Calculations on cubic BaSrMgWO6 (F-43m) with hybrid DFT (HSE06) yield a formation energy per atom of -2.79 eV atom⁻¹.
Calculations on the orthorhombic Ti2Ge3(101) surface (Cmce) with DFT (r2SCAN) yield a surface energy per unit area of 1.25 J/m2.
Calculations on monoclinic La6Rh3Pd (P2_1/m) with DFT (r2SCAN) yield a modulus of rigidity (G) of 12 GPa and a Young's modulus (Y) of 34 GPa.
In the lab, Te2O5 (P21) shows a density of 5.69 g/cm³. With DFT (r2SCAN), we obtain for monoclinic Te2O5 (ditellurium pentoxide) (P2_1) a crystal density of 5.62 g cm⁻³, a formation energy with respect to competing phases of -9 meV atom⁻¹ and a cohesive energy Ec of 3.68 eV atom⁻¹.
Calculations on NbSiO4 (I41/amd) with hybrid DFT (HSE06) yield a computed smallest valence-to-conduction band separation at the same k-point of 2.59 eV, a crystal density of 4.83 g cm⁻³ and a formation energy with respect to competing phases of 101 meV atom⁻¹.
Calculations on hexagonal Fe2Co3Ga (P-62m) with DFT (r2SCAN) yield a site magnetic moment (max.) of 2.82 μ_B, a magnetization of 1.73 T, an absolute spin polarisation at the Fermi level of 52 % and an energy by which FM order is favored over the best competing order of 126 meV per magnetic atom.
With PBEsol, harmonic, we obtain for rhombohedral SrCu4As2 (R-3m) a PBEsol frequency of the lowest zone-center optical mode (imaginary given as negative) of 62 cm-1, an ω_max(Γ) (PBEsol, no NAC) of 209 cm-1, a PBEsol-calculated frequency of the lowest-lying cell-doubling phonon (negative for an unstable mode) of -42 cm-1, a GGA-PBEsol frequency of the leading phonon instability (negative, 0 if absent) of -42 cm-1 and a highest phonon frequency calculated with PBEsol of 226 cm-1.
With DFT (r2SCAN), we obtain for cubic Ra2Ge (Fm-3m) a current spin polarization P (majority minus minority) of 0.00 %, a minimum plasma frequency over all directions of 0.56 eV, an ωp (maximum over directions) of 0.56 eV, a ρλ of 596.6 10⁻¹⁶ Ω m², a ρλ along the best axis of 596.6 10⁻¹⁶ Ω m² and a ρλ figure of merit along the least favorable axis of 596.6 10⁻¹⁶ Ω m².
With DFT (r2SCAN), we obtain for the tetragonal ThAgSn2(114) surface (I4/mmm) a workfunction of 3.91 eV.
With r2SCAN+rVV10, we obtain for rhombohedral NdW6Te8 (R-3) a formation energy per atom of -0.23 eV atom⁻¹.
As measured, InS (Pnnm) has a density of 5.18 g/cm³. As measured, InS (β, orthorhombic) has a smallest direct gap of 2.58 eV. With HSE06+D3, we obtain for hexagonal InS (indium monosulfide) (P6_3/mmc) a computed smallest valence-to-conduction band separation at the same k-point of 1.70 eV, a crystal density of 4.80 g cm⁻³ and a formation energy with respect to competing phases of 29 meV atom⁻¹.
Calculations on cubic Mg16InAl12 (I-43m) with DFT (r2SCAN) yield a crystal density of 2.39 g cm⁻³, a formation energy with respect to competing phases of 30 meV atom⁻¹, a cohesive energy Ec of 2.52 eV atom⁻¹ and a D(EF) of 0.31 per eV per atom.